Computed values

r²SCAN+rVV10 predicts that a Cl atom (in Cl2HSi; bonded to Si, and to Al of the surface) of reacted SiHCl3 (split into Cl2HSi (on Al) and Cl (on Al)) on adsorbate-free Al(111) (coverage 0.91 per nm²) (remark: other products may be lower) has a bond distance R(Cl–Si) of 2.19 Å, a Cl(adsorbate)-Al(surface) bond distance of 2.60 Å and a vertical distance above the highest heavy atom of the adsorbate-free surface of 2.7 Å.
DFT (r2SCAN) predicts that substitutional tungsten (W_Ga) with additional hydrogen near the a-Al2O3/a-InGa3Zn2O8 heterointerface (6.4 Å into the amorphous InGa3Zn2O8 from interface 1) (remark: one site in one model; includes a wider rearrangement of the stack; an unsure charge correction; not checked against measurements) has a detachment energy of hydrogen as a free atom, with the charge state staying at +3 of 3.29 eV, an energy required to remove the H atom to a free atom, with the Fermi level at the VBM of amorphous InGa3Zn2O8 of 5.00 eV, an E_bind of H (isolated-atom reference, positive = stable against loss of the atom), EF at mid-gap of amorphous InGa3Zn2O8 of 4.15 eV and a binding energy of H relative to a free H atom (positive if bound), Fermi level at the CBM of amorphous InGa3Zn2O8 of 3.29 eV.